{"compound": "α-cristobalite SiO2(101) with 4.9 single silanols per nm²", "system": "C atom (in C12H15HfO; bonded to 3 H and C; one of 2 alike) of the adsorbed product of the step O-Hf(MeCp)2(OMe)* + H2O + H2O → O-Hf(MeCp)2(OH)* + MeOH + H2O (earlier: Hf(MeCp)2Me(OMe) binds at O-H and loses Me as CH4), coverage 0.61 per nm²", "method": "r2SCAN ΔSCF on r2SCAN+rVV10 geometries", "remark": "its lab check passed, but had no case like this; the product may have lower forms", "core-level C 1s binding energy (from the vacuum level of the adsorbate-free surface, calibrated to one measured line) [eV]": 290.70}